DFT results

r2SCAN gives Ca₃Mg₂Pt₃In in Amm2 a DOS(EF) of 0.39 per eV per atom. r2SCAN+rVV10 gives Y₅CuTe₄ in I4/m a DOS(EF) of 0.32 per eV per atom.